DFT results

crystal; space group; case; method; remark; result
a-InGaZnO₄; -; "O atom (neighbours Ga at 2.03 Å (which has 5 O), In at 2.04 Å (4 O), In at 2.22 Å (6 O); 2.34 Å from the defect) at an O vacancy (charge +2; the missing O was bonded to 2 In and 1 Ga; nearest metals In at 2.3 Å, In at 2.5 Å, Ga at 3.0 Å, In at 3.2 Å and Ga at 3.4 Å), 1 eV broadening, energy scale calibrated to ZnO's measured peak"; LAK with a full core hole on r²SCAN geometries; "not checked against measurements; a learned potential made the glass"; "peak cross-section of the O K-edge absorption (1st of 5 peaks) 0.78 Mb; peak cross-section of the O K-edge absorption (2nd of 5 peaks) 0.90 Mb; peak cross-section of the O K-edge absorption (3rd of 5 peaks) 0.55 Mb; peak cross-section of the O K-edge absorption (4th of 5 peaks) 0.57 Mb; peak cross-section of the O K-edge absorption (5th of 5 peaks) 0.61 Mb"
Si(100)-(2×1), with one H on each dimer atom; -; band of the C-H stretch of CH bonded to two C and Ru (5 modes per cell) at the reacting site after the step Si-H* + RuCp2 → Si-Ru(C5H5)* + CpH, 1.2 nm² cell; rev-vdW-DF2; the product may have lower forms; harmonic wavenumber (intensity-weighted mean) 3144 cm-1
the reaction CH2N* → CH2* + N* on Al/Co-terminated CoAl(110); -; -; r²SCAN+rVV10//rev-vdW-DF2; "the same calculation in rev-vdW-DF2 missed its lab check; the slab's lower magnetic state isn't used"; activation barrier from the adsorbed reactant 1.89 eV
amorphous In-Ga-Zn oxide (In:Ga:Zn = 2:1:1); -; "O atom (bonded to 2 In and 1 Ga; 3.96 Å from the defect) at interstitial H (charge -1; as H on metal; nearest metals In at 1.9 Å, In at 1.9 Å, In at 2.9 Å, Zn at 3.3 Å and Ga at 3.4 Å)"; LAK on r²SCAN geometries; "such values missed their lab check; a learned potential made the glass; usually not the lowest form at this charge"; quadrupole coupling C_Q of ¹⁷O 4.35 MHz
(0001)-oriented α-Al₂O₃ with its surface hydroxylated to 15.3 bridging OH per nm²; -; "P atom (in Cl2P; bonded to 2 Cl, and to O of the surface) of reacted PCl3 (split into Cl2P (on O) and HCl (with H from the slab, with no bond to the surface)), coverage 0.73 per nm²"; r²SCAN ΔSCF on r²SCAN+rVV10 geometries; "its lab check passed, but had no case like this; other products may be lower"; core-level P 2p3/2 binding energy (from the vacuum level of the adsorbate-free surface, calibrated to one measured line) 137.17 eV
β-trisilicon tetranitride; -; Si-site Au (Au_Si), charge +1, spin 1, about C1 symmetry, nucleus: Si with 4 N at 1.70 to 1.77 Å, 1.77 Å from the atom with the most spin; DD-PBE0 on HSE06 geometries; the isotropic part lacks core polarization; "isotropic ²⁹Si hyperfine coupling a 9.02 MHz; axial ²⁹Si hyperfine coupling b (A∥ = a + 2b) -0.28 MHz"
Pca2₁ Hf₀.₅Zr₀.₅O₂ with 12.5% Gd on cation sites, compensated by vacancies on 3.12% of O sites; -; (111) film at -2% biaxial strain, one quasi-random Hf14Zr14Gd4O62 cell; r²SCAN+rVV10; -; "volume per cation site 33.80 Å³; mean polar displacement of the anions from their fluorite sites 0.238 Å; mean in-plane stress (positive if tensile) -6.0 GPa"
gaseous SiHFBrI; -; name: bromofluoroiodosilane; B2GP-PLYP-D3(BJ)//ωB97X-D3(BJ); -; "vertical ionization energy 10.11 eV; adiabatic ionization energy 9.84 eV"
Ge (germanium); No. 227; Te_Ge at the ISF on the (111) plane, charge 0, relative to its site in the bulk; PBEsol on rescaled r²SCAN geometries (VASP); "not checked against measurements; the reference site may not be converged; the charge may not stay on the guest; a lower structure may be missing"; "site energy (0.4 Å from the fault's middle, in hexagonal stacking) -0.314 eV; site energy (2.9 Å from the fault's middle, in hexagonal stacking) -0.075 eV"
gas-phase reaction of P(NH₂) with a free electron to produce P and the NH₂⁻ anion; -; -; CCSD(T)//ωB97X-D3(BJ); "not checked against measurements; a ground state's spin is unsure"; thermochemical threshold energy at 0 K 2.27 eV
solution-phase oxidation by HO₂⁻ of the Si–Ge linkage in Si(GeH₃)(OH)₂–GeH₃ (a cluster mimicking SiGe, with water as solvent); -; 3 further explicit waters, etchant at 1 mol/L, multistep oxidation; ωB97M-V/SMD//B3LYP-D4; this method missed its lab check; "Gibbs energy of the reactant complex relative to the separated reactants (25 °C) -17.5 kJ/mol; Gibbs energy of the first transition state relative to the separated reactants (Si-O forms, 25 °C) 16.6 kJ/mol; Gibbs energy of the intermediate relative to the separated reactants (adduct, 25 °C) -6.3 kJ/mol; Gibbs energy of the second transition state relative to the separated reactants (Ge-O forms, Si-Ge breaks, O-O breaks and H transfer, 25 °C) 11.2 kJ/mol; Gibbs energy of the product complex relative to the separated reactants (25 °C) -475.7 kJ/mol"
transition state of the gas-phase abstraction Ir(EtCp)(chd) + CH3 → Ir(cyclo[C(CHCH3)CHCHCHCH])(chd) + CH4; -; "doublet path; chd: 1,3-cyclohexadiene"; ωB97X-D3(BJ); -; "magnitude of the imaginary frequency 1698 cm-1; total Hirshfeld charge on the first reactant's atoms 0.02 e; net spin population on the first reactant's atoms 0.47"